First-principles data

HfTiN2 (P4/mmm) by r2SCAN => ω_max 647 cm⁻¹, arithmetic mean of the phonon frequencies 343 cm⁻¹, Debye temperature from the first moment of the phonon density of states 658 K, largest phonon DOS gap 130 cm⁻¹, zero-point energy 63.8 meV/atom, gravimetric heat capacity at constant volume (298 K) 0.305 J/g·K